Computed values

* (101) Nb5S4 surface (I4/m, no. 87), 12.5 Å film: MS-B86bl work function Φ 3.47 eV